Calculated properties

r2SCAN+rVV10 run on ordered HgS0.5Se0.5 (#156), Bi_S (site 1 of 2), 1 of 8 replaced (remark: doubtful: the moment doesn't fit the electron count, so bands are partly filled on this k-mesh) finished: net spin magnetisation per cell = 0.667 Bohr magnetons, maximum site-projected spin moment = 0.121 Bohr magnetons
PBE+D3(BJ) run on Ga3AlS6 (Cm), neutral Ga vacancy (site 3 of 3), 30-atom cell finished: net spin magnetisation per cell = 0.999 Bohr magnetons, maximum site-projected spin moment = 0.223 Bohr magnetons
GGA-PBE run on ordered Sn0.75Ge0.25O2 (#71), Ga_Sn (site 2 of 2), 1 of 6 replaced (remark: doubtful) finished: net spin magnetisation per cell = 0.167 Bohr magnetons, maximum site-projected spin moment = 0.022 Bohr magnetons
GGA-PBEsol run on ScTaO4 (#119), N_O (next to 1 Sc and 2 Ta), 1 of 20 replaced finished: net spin magnetisation per cell = 1 Bohr magnetons, maximum site-projected spin moment = 0.536 Bohr magnetons
vdW-DF2 run on Rb3NbO8 (#121), F_O (site 1 of 2), 1 of 16 replaced finished: net spin magnetisation per cell = 1 Bohr magnetons, maximum site-projected spin moment = 0.334 Bohr magnetons
DFT-LDA run on MnMoO4 (#13), neutral Vac_Mo, supercell size: 24 atoms (remark: not the ground state; doubtful: the moment doesn't fit the electron count, so bands are partly filled on this k-mesh) finished: net spin magnetisation per cell = 10.55 Bohr magnetons, maximum site-projected spin moment = 2.071 Bohr magnetons
PBE+D4 run on Ca2AsCl (#156), neutral Vac_Ca (4-fold site), 36-atom supercell, +1.5% in-plane biaxial strain, (0001)-oriented in the ordered crystal's frame (remark: doubtful) finished: net spin magnetisation per cell = 2 Bohr magnetons
optB88-vdW+U run on Co3IrSi4 (R3), Ga substituting for Si (next to 6 Co, 1 Ir and 6 Si), 1 in 16 finished: net spin magnetisation per cell = 15 Bohr magnetons, maximum site-projected spin moment = 1.373 Bohr magnetons
AM05 run on GaAlB4N6 (#156), Si_B (site 3 of 4), 6.25% Si doping (remark: doubtful) finished: net spin magnetisation per cell = 0.440 Bohr magnetons, maximum site-projected spin moment = 0.066 Bohr magnetons
GGA-PBEsol run on InAlAsSb (P3m1), Sn substituting for As (next to 4 Al), 11.1% Sn (remark: doubtful: the moment doesn't fit the electron count, so bands are partly filled on this k-mesh) finished: net spin magnetisation per cell = 0.559 Bohr magnetons, maximum site-projected spin moment = 0.061 Bohr magnetons
GGA-PBEsol run on HfTiZr2O8 (#42), H_O (4-fold site), 1 of 16 replaced (remark: doubtful: it relaxed to a cell whose proportions differ from the given one's by over 8%) finished: net spin magnetisation per cell = 1 Bohr magnetons, maximum site-projected spin moment = 0.502 Bohr magnetons
DFT-LDA run on CdCl2, S substituting for Cl in a sheet, 1 in 24 finished: net spin magnetisation per cell = 1 Bohr magnetons, maximum site-projected spin moment = 0.745 Bohr magnetons
GGA-PBEsol run on Ca2NBr (#166), neutral Vac_Ca, 28-atom supercell, +2.25% in-plane biaxial strain, (0001)-oriented in the ordered crystal's frame finished: net spin magnetisation per cell = 2 Bohr magnetons, maximum site-projected spin moment = 0.473 Bohr magnetons
GGA-PBEsol run on CdInGaO4 (#74), neutral Vac_In, supercell size: 28 atoms finished: net spin magnetisation per cell = 3 Bohr magnetons, maximum site-projected spin moment = 0.427 Bohr magnetons
AM05 run on perovskite KMgF3 (#221), neutral Vac_K, supercell size: 40 atoms (remark: doubtful) finished: net spin magnetisation per cell = 0.012 Bohr magnetons, maximum site-projected spin moment = 0.001 Bohr magnetons
GGA-PBE run on TiSiO4 (#5), N_O (site 4 of 5), 1 of 24 replaced finished: net spin magnetisation per cell = 1.001 Bohr magnetons, maximum site-projected spin moment = 0.533 Bohr magnetons
PBEsol+U run on ordered Hf0.25Ti0.75O2 (#65), Nb_Ti (site 1 of 2), 1 of 6 replaced finished: net spin magnetisation per cell = 1 Bohr magnetons, maximum site-projected spin moment = 0.309 Bohr magnetons
PBEsol+D3(BJ) run on BN, Sn_B in a sheet, biaxial ε_∥ = +1.6%, doping level 1 in 16 finished: net spin magnetisation per cell = 1 Bohr magnetons, maximum site-projected spin moment = 0.197 Bohr magnetons
GGA-PBE run on Mg2SnSiN4 (#82), Al_Sn, 1 of 4 replaced finished: net spin magnetisation per cell = 0.935 Bohr magnetons, maximum site-projected spin moment = 0.058 Bohr magnetons
GGA-PBEsol run on sinoite (Si2N2O), neutral Vac_Si, supercell size: 30 atoms finished: net spin magnetisation per cell = 4.001 Bohr magnetons, maximum site-projected spin moment = 0.613 Bohr magnetons
GGA-PBE run on InGa2Al3N6 (Cm), neutral Al vacancy (site 2 of 3), 24-atom cell finished: net spin magnetisation per cell = 2.934 Bohr magnetons, maximum site-projected spin moment = 0.482 Bohr magnetons
DFT-LDA run on normal spinel Mg2TiO4 (Fd-3m), neutral Mg-on-Ti antisite, 28-atom cell (remark: doubtful: a missing or small moment may come from starting with too little spin, or none) finished: net spin magnetisation per cell = 0.000 Bohr magnetons, maximum site-projected spin moment = 0.000 Bohr magnetons
RPBE run on zinc-blende GaP, neutral Vac_Ga, supercell size: 32 atoms (remark: doubtful: the moment doesn't fit the electron count, so bands are partly filled on this k-mesh) finished: net spin magnetisation per cell = 1.888 Bohr magnetons, maximum site-projected spin moment = 0.135 Bohr magnetons
GGA-PBEsol run on Y6Sc6In3Si2N13 (#1), distant dopant pair (remark: doubtful) finished: net spin magnetisation per cell = 0.319 Bohr magnetons, maximum site-projected spin moment = 0.075 Bohr magnetons
GGA-PBEsol run on LaYAl2O6 (R32), neutral Al vacancy, 40-atom cell finished: net spin magnetisation per cell = 3 Bohr magnetons, maximum site-projected spin moment = 0.328 Bohr magnetons
GGA-PBEsol run on BiSb3Te6, Ti_Sb (site 1 of 3) in a sheet, 1 of 6 replaced finished: net spin magnetisation per cell = 1 Bohr magnetons, maximum site-projected spin moment = 0.655 Bohr magnetons
r²SCAN run on cubic perovskite SrSiO3, neutral Vac_Si, supercell size: 40 atoms (remark: doubtful: the moment doesn't fit the electron count, so bands are partly filled on this k-mesh) finished: net spin magnetisation per cell = 2.956 Bohr magnetons, maximum site-projected spin moment = 0.194 Bohr magnetons
GGA-PBE run on LiI (P63mc), S substituting for I, 1 in 18 finished: net spin magnetisation per cell = 0.999 Bohr magnetons, maximum site-projected spin moment = 0.408 Bohr magnetons
HSE run on Mg2ZnO3 (I4/mmm), N substituting for O (next to 2 Mg and 4 Zn), under +0.75% of biaxial strain in the (001) plane, 16.7% N (remark: doubtful) finished: net spin magnetisation per cell = 0.038 Bohr magnetons, maximum site-projected spin moment = 0.066 Bohr magnetons
WC run on orthorhombic BaSi2 (Pnma), neutral Si vacancy (site 3 of 3), 24-atom cell finished: net spin magnetisation per cell = 1.943 Bohr magnetons, maximum site-projected spin moment = 0.359 Bohr magnetons
PBE+D3(BJ) run on CsCl-type CsI (Pm-3m), neutral I vacancy, 32-atom cell (remark: doubtful) finished: net spin magnetisation per cell = 0.022 Bohr magnetons, maximum site-projected spin moment = 0.002 Bohr magnetons
AM05 run on BaSnZr2O6 (Pmm2), Bi substituting for Sn, 1 in 4 finished: net spin magnetisation per cell = 1 Bohr magnetons, maximum site-projected spin moment = 0.433 Bohr magnetons